In substituting for Hf near the a-HfO<sub>2</sub>/a-InGaZn<sub>4</sub>O<sub>7</sub> interface, 6.0 Å into the amorphous HfO2 from interface 2, at a site bonded to 6 O by HISS (remark: one site in one model; shallow levels aren't counted) => most stable defect charge state with the Fermi energy at the amorphous InGaZn<sub>4</sub>O<sub>7</sub> valence-band edge 1 e, equilibrium charge state at E<sub>F</sub> = E<sub>C</sub> in a-InGaZn<sub>4</sub>O<sub>7</sub> -1 e